compound	case	functional	remark	electric quadrupole coupling constant C_Q of the O-17 nucleus [MHz]
amorphous InGaZnO₄ quenched at 270 K/ps	O atom (bonded to 3 In and 1 Zn; 3.68 Å from the defect) at interstitial H (charge -1; as a hydroxyl; nearest metals Ga at 2.2 Å, In at 2.6 Å, In at 2.6 Å, Zn at 2.9 Å and In at 3.4 Å)	HSE06 on r2SCAN geometries	such values missed their lab check; a learned potential made the glass; it may ionize in a larger cell; metals trap two of the electrons, and in HSE06 such forms are almost never as stable as charge +1; the sign means little, as η is near 1	-2.41